Formula	Case	Method	Remark	ΔE_B(In 1s, initial state) with respect to the pristine-film In average [eV]	In 1s BE shift (initial state only, same atom, defective minus pristine) [eV]
amorphous In-Ga mixed oxide with a molar In-to-Ga ratio of 2:1	In atom (bonded to 6 O; 2.67 Å from the defect) at interstitial H (charge -1; as a hydroxyl; nearest metals Ga at 2.4 Å, In at 2.4 Å, Ga at 2.4 Å, In at 2.7 Å and Ga at 2.7 Å)	r²SCAN	not checked against measurements; a learned potential made the glass; the structure isn't a minimum in HSE06; metals trap two of the electrons, and in HSE06 such forms are almost never as stable as charge +1; without the cell's charged background, about 0.2 eV higher per unit of positive charge; with the core hole its sign may differ	0.72	0.22
amorphous In-Ga-Zn-O (In:Ga:Zn = 4:1:1)	In atom (bonded to 6 O; 3.94 Å from the defect) at an O vacancy (charge 0; the missing O was bonded to 3 In and 1 Zn; nearest metals Zn at 1.9 Å, In at 2.0 Å, In at 2.1 Å, In at 2.3 Å and In at 3.7 Å)	r²SCAN	not checked against measurements; a learned potential made the glass; it may ionize in a larger cell; with the core hole its sign may differ	0.29	0.14
amorphous In-Ga-Zn-O (In:Ga:Zn = 4:2:3)	In atom (bonded to 5 O; 3.70 Å from the defect) at interstitial H (charge +1; as a hydroxyl; nearest metals Zn at 2.3 Å, Zn at 2.6 Å, Zn at 2.7 Å, In at 2.8 Å and In at 2.8 Å)	r²SCAN	not checked against measurements; a learned potential made the glass; without the cell's charged background, about 0.2 eV higher per unit of positive charge; with the core hole its sign may differ	0.23	0.01
a-InGaZnO4 at a low density of 4.75 g/cm³	In atom (bonded to 5 O; 2.65 Å from the defect) at interstitial H (charge -1; as a hydroxyl; nearest metals Ga at 2.4 Å, Zn at 2.6 Å, In at 2.6 Å, Ga at 3.0 Å and Ga at 3.1 Å)	r²SCAN	not checked against measurements; a learned potential made the glass; metals trap two of the electrons, and in HSE06 such forms are almost never as stable as charge +1; includes a lasting rearrangement of the glass; without the cell's charged background, about 0.2 eV higher per unit of positive charge; with the core hole its sign may differ	-0.27	0.44
amorphous In-Ga-Zn oxide (In:Ga:Zn = 3:1:2)	In atom (bonded to 5 O; 2.87 Å from the defect) at an O vacancy holding one H (charge +1; as H on metal; the missing O was bonded to 2 In and 2 Zn; nearest metals Zn at 1.8 Å, In at 2.1 Å, In at 2.5 Å, Zn at 2.6 Å and In at 3.1 Å)	r²SCAN	not checked against measurements; a learned potential made the glass; without the cell's charged background, about 0.2 eV higher per unit of positive charge; with the core hole its sign may differ	0.23	-0.02
amorphous In-Zn mixed oxide with a molar In-to-Zn ratio of 1:3	In atom (bonded to 5 O; 2.57 Å from the defect) at interstitial H (charge -1; as a hydroxyl; nearest metals Zn at 2.4 Å, Zn at 2.4 Å, In at 2.5 Å, In at 2.6 Å and Zn at 3.4 Å)	r²SCAN	not checked against measurements; a learned potential made the glass; it may ionize in a larger cell; metals trap two of the electrons, and in HSE06 such forms are almost never as stable as charge +1; without the cell's charged background, about 0.2 eV higher per unit of positive charge; with the core hole its sign may differ	0.09	0.04
a-In2O3	In atom (bonded to 5 O; 2.58 Å from the defect) at interstitial H (charge -1; as H on metal; nearest metals In at 1.9 Å, In at 1.9 Å, In at 2.6 Å, In at 2.6 Å and In at 3.8 Å)	r²SCAN	not checked against measurements; a learned potential made the glass; usually not the lowest form at this charge; without the cell's charged background, about 0.2 eV higher per unit of positive charge; with the core hole its sign may differ	-0.25	0.08
amorphous In-Ga-Zn-O (In:Ga:Zn = 2:2:1)	In atom (bonded to 6 O; 3.38 Å from the defect) at interstitial H (charge +1; as a hydroxyl; nearest metals Ga at 2.3 Å, Ga at 2.5 Å, Ga at 2.5 Å, In at 2.6 Å and Zn at 3.0 Å)	r²SCAN	not checked against measurements; a learned potential made the glass; without the cell's charged background, about 0.2 eV higher per unit of positive charge; with the core hole its sign may differ	0.31	0.12